First-principles data

W3MoS8 (Imm2), -3% (010) biaxial strain, out-of-plane dimension fixed / PBE+D3(BJ) / harmonic average of the effective mass of holes over crystal directions: 0.768 mₑ / strain energy: 31.14 meV/atom / ⟨σ∥⟩ (tension positive): -10.19 GPa
Li3SbTe4 (Pmm2) / PBE+D3 / density of states within about 0.4 eV of the Fermi energy: 0.417 states/eV per atom
InB4N5 (R3m) / DFT-LDA / density of states within about 0.2 eV of the Fermi energy: 0.164 states/eV per atom
Tl3ZnCl5 (I4/mcm) / HSE06@PBE / computed Eg: 4.0 eV